We ran LDA (VWN) on Sc2TiCu [P4/mmm] and found that its mean density of states in a window of roughly ±0.2 eV centred on E$_{F}$ is 1.178 states/eV per atom and its mean magnitude of the group velocity on the Fermi surface is 2.397 10⁵ m/s.

We ran WC on tetragonal UCoGa$_{5}$ [P4/mmm] ((001) biaxial strain, ε = +0.5%) and found that its mean density of states in a window of roughly ±0.2 eV centred on E$_{F}$ is 0.648 states/eV per atom.

When cubic Mg$_{6}$BiSbN [F$\bar{4}$3m] ((001) plane strained biaxially by +3%, remaining dimensions unchanged) is calculated with DFT (LDA), the mean density of states in a window of roughly ±0.2 eV centred on E$_{F}$ is 0.358 states/eV per atom.

We ran revTPSS on hexagonal TiNiGe [P$\bar{6}$2m] ((10$\bar{1}$0) biaxial strain, ε = +1.6%) and found that its mean density of states in a window of roughly ±0.2 eV centred on E$_{F}$ is 0.680 states/eV per atom.

We ran rev-vdW-DF2 on hexagonal Hf$_{2}$CSe [P6$_{3}$/mmc] ((0001) biaxial strain, ε = +1.6%) and found that its mean density of states in a window of roughly ±0.2 eV centred on E$_{F}$ is 0.182 states/eV per atom.

We ran vdW-DF2 on Ga3BN2P2 [P3m1] (on the lattice of Al3BN2P2) and found that its mean density of states in a window of roughly ±0.2 eV centred on E$_{F}$ is 0.053 states/eV per atom.

We ran OFR2 on hexagonal ZrNiGa [P6$_{3}$/mmc] and found that its mean density of states in a window of roughly ±0.2 eV centred on E$_{F}$ is 0.932 states/eV per atom.

We ran DFT-r2SCAN on monoclinic Mg$_{2}$ZrMoN$_{4}$ [P2/m] and found that its mean density of states in a window of roughly ±0.2 eV centred on E$_{F}$ is 0.407 states/eV per atom.

We ran revTPSS on hexagonal CrW$_{3}$C$_{2}$N$_{2}$ [P$\bar{6}$m2] and found that its mean density of states in a window of roughly ±0.2 eV centred on E$_{F}$ is 0.363 states/eV per atom.

We ran r²SCAN+rVV10 on cubic PbNiO$_{3}$ [Pm$\bar{3}$m] and found that its mean density of states in a window of roughly ±0.2 eV centred on E$_{F}$ is 0.613 states/eV per atom.

We ran DFT-r2SCAN on cubic WZn$_{6}$ [Fm$\bar{3}$m] and found that its mean density of states in a window of roughly ±0.2 eV centred on E$_{F}$ is 0.472 states/eV per atom, its shear modulus (VRH average) is 54.04 GPa, its VRH-averaged elastic modulus E is 139.9 GPa, its C11 is 153.9 GPa, its C12 is 93.02 GPa and its C44 is 79.33 GPa.

We ran DFT (LDA) on rhombohedral Zn$_{3}$As$_{2}$ [R$\bar{3}$c] and found that its mean density of states in a window of roughly ±0.2 eV centred on E$_{F}$ is 0.051 states/eV per atom.